Calculated properties

Compound	Symmetry	Theory	Remark	Alloy formation enthalpy from the C2/m parent compounds Li$_{3}$TaO$_{4}$ and Na$_{3}$TaO$_{4}$ [meV per atom]
Na2LiTaO4	Cm	HSE	doubtful: it includes the strain energy of another functional's geometry	21.89
Li$_{2}$NaO$_{4}$Ta	C2/m	r2SCAN+D3(BJ)-ATM	doubtful: the cell and its end members may not have kept one structure	32.38